DFT results

| formula | space group | case | method | result |
|---|---|---|---|---|
| C5H3I2N | Fmm2, #42 | external pressure of 3 GPa | HSE06+D3 | calculated smallest direct gap 4.186 eV; hole mass (harmonic mean over directions) 0.746 m_e |
| C18H12N2O2 | C2, #5 | - | r2SCAN+D3(BJ) | mean distance from the O site to its 2 nearest neighbours 1.371 Å |